Calculated properties

freestanding anatase (I41/amd) TiO₂ (110) slab with 12 cation layers, after adsorption of 1 H₂O per 25 Å² on each of the two surfaces; PBEsol on r2SCAN+rVV10 geometries (remark: not checked against measurements; these methods wrongly put other TiO2 phases below rutile); excess energy over bulk rutile (space group P42/mnm) and isolated H₂O at 0 K 11.0 meV per cation; energy of the parent bulk crystal relative to bulk rutile (P42/mnm) -63.4 meV per cation